Calculated properties

Task: estimate the r2SCAN meta-GGA result for orthorhombic CuHfTi [Cmmm].
Answer: bulk modulus B0 128 GPa

Q: What does r2SCAN meta-GGA give for Ti2RuNiBi2 [I-42d] (on the lattice of Zr2RuNiBi2)?
A: The bulk modulus B0 is 83 GPa.

Task: estimate the SevenNet-0 (machine-learned potential) result for hexagonal AlCuLa [P6̄m2].
Answer: bulk modulus B0 54 GPa

Task: estimate the r2SCAN meta-GGA result for trigonal AsCaCd₂Sb [P3m1].
Answer: bulk modulus B0 49 GPa

Q: What does MACE-MPA-0 (machine-learned potential) give for trigonal Cd₄S₂SeTe [P3m1]?
A: The bulk modulus B0 is 41 GPa.

Q: What does SevenNet-0 (machine-learned potential) give for orthorhombic AsCuPSr₂ [Cmc2₁]?
A: The bulk modulus B0 is 41 GPa.

Q: What does PET-OMat-S (machine-learned potential) give for tetragonal AgCo₂ [I4/mmm]?
A: The bulk modulus B0 is 130 GPa.

Task: estimate the DFT (PBEsol) result for monoclinic AsNa₂O₄Y [P2/m].
Answer: bulk modulus B0 94 GPa

Q: What does DFT (PBEsol) give for tetragonal Ag₂CdSe₄Si [I4̄2m]?
A: The bulk modulus B0 is 59 GPa.

Q: What does r2SCAN meta-GGA give for tetragonal GeIn₂MgN₄ [I4̄2m]?
A: The bulk modulus B0 is 149 GPa.

Task: estimate the Stillinger-Weber (force field) result for rhombohedral CdSe₃TeZn₃ [R3m].
Answer: bulk modulus B0 66 GPa

Q: What does PET-MAD-S 1.6 (machine-learned potential) give for cubic F₆NbPb [Fm3̄m]?
A: The bulk modulus B0 is 53 GPa.

Q: What does DFT (PBEsol) give for orthorhombic Ge₂MnY [Cmcm] (remark: not the ground state)?
A: The bulk modulus B0 is 98 GPa.

Q: What does PET-MAD-S 1.6+D3(BJ) (machine-learned potential) give for monoclinic Al₄S₃Se [Cm]?
A: The bulk modulus B0 is 35 GPa.

Task: estimate the SevenNet-l3i5 (machine-learned potential) result for hexagonal AlCuMg₂ [P6₃/mmc].
Answer: bulk modulus B0 66 GPa

Q: What does MACE-MPA-0 (machine-learned potential) give for tetragonal Co₃Rh₅ [P4/mmm]?
A: The bulk modulus B0 is 234 GPa.